| Crystal | Symmetry | Theory | Result |
|---|---|---|---|
| AlCu7Y2 | #115 | DFT-LDA | density of states within about 0.4 eV of the Fermi level 0.524 states/eV per atom |
| VSc3O6 | #148 | GGA-PBEsol | density of states within about 0.4 eV of the Fermi level 0.380 states/eV per atom; spin polarisation near the Fermi level 99.98 %; largest spin moment on one atom 1.588 μB |